DFT results

crystal & space group & case & method & density of states within about 0.4 eV of the Fermi level [states/eV per atom] \\
\hline
Nb$_{2}$Al & #140 & - & WC & 0.728 \\
La$_{2}$Cu$_{4}$AlSn$_{3}$ & #115 & - & mBEEF & 0.387 \\
TaW$_{2}$MoSe$_{8}$ & #8 & Te substitutional on Se (site 8 of 8), Te doping level: 12.5% & optB88-vdW & 0.276 \\
Ba2MgGa7 & P-4m2 & La substituting for Ba, 10% La & r²SCAN & 0.267 \\
ordered W$_{0.75}$Mo$_{0.25}$Si$_{2}$ & #65 & Al substitutional on Si (next to 1 Mo, 5 Si and 4 W), 1 out of 16 & r²SCAN & 0.184 \\
Zr2PtGa2 & P4/mbm & Nb substituting for Zr, 1 in 12 & optB88-vdW & 0.452 \\
Hf$_{3}$Zr$_{3}$TiN$_{8}$ & #166 & neutral C interstitial, periodic cell with 60 atoms & MS0 & 0.184 \\
Ti$_{3}$TaMo$_{8}$ & #71 & - & vdW-DF2 & 0.880 \\